* SrTiSi2O7 (Cmcm), temp. 300 K: r²SCAN κ_ph 4.3 W/(m K), κ_L (isotopically pure) 4.3 W/(m K), lattice thermal conductivity including grain-boundary scattering (100 nm grains) 3.6 W/(m K), thermal diffusivity of the lattice 1.9 mm²/s, isochoric heat capacity Cv 2.25 MJ/(m³ K), anharmonic phonon linewidth as a percentage of phonon frequency (weighted by heat capacity) 2.5
* SrSe2 (I4/mcm), holes: HSE06 with spin–orbit coupling maximum PF/τ at 300 K 4.1 ×10¹⁰ W/(m K² s), maximum PF/τ at 600 K 12 ×10¹⁰ W/(m K² s), maximum PF/τ at 900 K 23 ×10¹⁰ W/(m K² s)
* Mg2Ga2SeS4 (P-3m1): r2SCAN+rVV10 (remark: without LO-TO splitting) highest phonon wavenumber at q = 0 (without LO–TO splitting) 463 1/cm
* ordered In0.25Al0.75P (P-43m), electrons: PBEsol on HSE06 bands with spin–orbit coupling total DOS mass m_d* at T = 300 K 0.84 m_e, effective DOS at 300 K 1.9 ×10¹⁹ per cm³, calculated Seebeck coefficient S at 300 K and 1 × 10¹⁸ cm⁻³ -430 μV K⁻¹, calculated maximum power factor S²σ at T = 300 K 27 μW/(cm K²), optical permittivity ε_opt 7.90, static dielectric constant 10.2